Q: What does DFT-PBEsol give for Mg3IrO6 (R-3, No. 148) (+2% (0001) biaxial strain)?
A: The refractive index at a wavelength of 589 nm is 1.516 and the refractive index at a wavelength of 193 nm is 1.861.